Computed values

Q: What does r²SCAN give for MgTiPdIn (space group P4mm)?
A: The atomic volume is 18.2 Å^3/atom.

Task: estimate the PET-OMat-S (machine-learned potential) result for half-Heusler lithium zinc arsenide (space group F-43m) (P = 3 GPa).
Answer: atomic volume 16.9 Å^3/atom